First-principles data

When rhombohedral As1 Lu1 O1 Zn1 in R-3m, rhombohedral is calculated with LDA (VWN), the theoretical electronic band gap is 0.24 eV.
When tetragonal ordered Cs0.25K0.25Rb0.5AgTe in I4mm, tetragonal is calculated with PBEsol (remark: without LO-TO splitting), the ω_max(Γ) is 134 1/cm.
We ran PBEsol on hexagonal Mo1 P4 Ta1 W2 in P-6m2, hexagonal and found that its enthalpy of formation is -0.69 eV atom⁻¹.
We ran HSE06 on tetragonal Cl4 Cu1 In3 in I-42m, tetragonal and found that its theoretical electronic band gap is 2.60 eV.